Task: estimate the an optimally tuned hybrid with spin-orbit coupling result for Mg2CdS3 (Fdd2).
Answer: theoretical band gap Eg 4.5 eV

Q: What does DD-RSH-CAM with spin-orbit coupling give for SrCu2GeSe4 (#40)?
A: The theoretical band gap Eg is 2.2 eV.

Q: What does DFT-HSE06 give for Ag2CdSiSe3S (Pmn21)?
A: The theoretical band gap Eg is 1.8 eV.

Q: What does DD-RSH-CAM with spin-orbit coupling give for Mg5Te4S (I-4m2)?
A: The theoretical band gap Eg is 3.5 eV.